Computed values

crystal, symmetry, system, theory, ionization energy [eV]
KRhSe2, #160, "(11-20) facet, 9.6 Å film", DFT-r2SCAN, 3.7
Cs2HgSnTe4, #121, "(100) facet, 9.0 Å film", DFT-PBEsol, 5.1
InTe, -, sheet, DFT-PBEsol, 5.4
α-cristobalite BeF2, P41212, "(001) surface, 5.0 Å film", WC, 8.5
Al4PAsSb2, Cm, "(010) surface, 10.4 Å film", TASK, 5.4
monoclinic wolframite ScNbO4, -, "(010) facet, 5.7 Å film", r²SCAN+D3(BJ)-ATM, 8.1
GaAl2N3, Cc, "(010) surface, 14.1 Å film", DFT-r2SCAN, 5.9
GeO2, -, "(001) film, about 10 Å thick, with Te for the outermost O", DFT-HSE06, 6.1
Li2NbO3, #12, "(010) facet, 4.4 Å film", HSE12+SOC, 5.7
Ga2Al2AsSb3, #8, "(010) facet, 10.7 Å film", DFT-HSE06, 5.2
NiO2, R-3m, "sheet, 4 layers", LAK, 8.8
BaMg2O3, #71, "(100) facet, 3.5 Å film", DFT-PBEsol, 4.3
MgSnFeF6, #5, "(100) facet, 7.9 Å film", DFT-r2SCAN, 4.2
CsYCdBr6, #149, "(11-20) facet, 3.6 Å film", DFT-PBEsol, 6.4
TlHfS2F, P21/m, "(010) surface, 5.5 Å film", DFT-HSE06, 5.9
In2GaPSb2, #156, "(11-20) facet, 6.5 Å film", DFT-r2SCAN, 5.0
RbCaBrI2, #11, "(010) facet, 6.9 Å film", HISS, 6.9
LiNbO3-type LiUO3, -, "(11-20) facet, 8.1 Å film", DFT-r2SCAN, 4.3
Pb3Sn2Se4Te, #160, "(11-20) facet, 8.6 Å film", DFT-PBEsol, 4.6
ordered Mg0.5Zn0.5Se, #33, "(110) facet, 10.7 Å film", optB88-vdW, 5.8
KCNSe, #57, "(010) facet, 13.4 Å film", HSE06@PBE, 6.2
matlockite-type BaFI, -, "(100) facet, 13.8 Å film", LAK, 5.4
Hg3STe2, Cmc21, "(010) surface, 11.5 Å film", r²SCAN+D3(BJ), 5.3
RbGeVCl6, P312, "(11-20) surface, 6.5 Å film", DFT (LDA), 5.1